intermetallic RuIr₂Zn₉ (I4/mmm)
functional: r2SCAN
formation energy: -0.2 eV per atom

zinc rhenium nitride (Zn₅Re₂N₈) (I4̄m2)
functional: HSE06
formation energy: 0.0 eV per atom

GdGa15As16 (I-43m)
functional: r2SCAN
formation energy: -0.5 eV per atom

lithium tungsten oxide (LiWO₃) (P1̄)
functional: r2SCAN
formation energy: -2.3 eV per atom

Ag23Hg(AsO4)7(SO4) (P1)
functional: HSE06
formation energy: -0.7 eV per atom

Ba2Sr6YbS9 (P-31m)
functional: r²SCANh
formation energy: -2.5 eV per atom

C-type Y₂O₃
functional: r²SCAN+rVV10
formation energy: -3.9 eV per atom
experiment: formation enthalpy -1906.7 kJ/mol

VMoAl3Si (Pc)
functional: r2SCAN
formation energy: -0.3 eV per atom

palladium boride (Pd₅B₂) (P3̄m1)
functional: r2SCAN
formation energy: -0.1 eV per atom
experiment: Pd5B2 (Mn5C2 type, C2/c): formation enthalpy -179.3 kJ/mol

Nb₄Al₄Si₂C₉ (P3̄m1)
functional: PBEsol
formation energy: -0.3 eV per atom

Ti₃ZnC₂O₂ (P3̄m1)
functional: r2SCAN
formation energy: -1.6 eV per atom

Na4CuCl5 (C2/m)
functional: r²SCANh
formation energy: -1.8 eV per atom

calcium iridium oxide (Ca₂Ir₂O₇) (Fd3̄m)
functional: r2SCAN
formation energy: -1.8 eV per atom

LiCuMgSiSe₄ (I4̄)
functional: r²SCAN+rVV10
formation energy: -0.9 eV per atom

intermetallic TiW₃ (Fm3̄m)
functional: r2SCAN
formation energy: 0.0 eV per atom

AuAlSe2 (C2)
functional: r2SCAN
formation energy: -0.6 eV per atom